formula, space group, system, method, remark, result
Ir2CuAl, #123, -, DFT (LDA), -, min. optical phonon freq. at Γ (imag. as negative) 74.28 cm⁻¹
LiBGeO4, #82, "+1.6% equibiaxial strain in (001), other strain components zero", DFT (PBEsol), doubtful, orientationally averaged effective hole mass (harmonic average) 4.432 m₀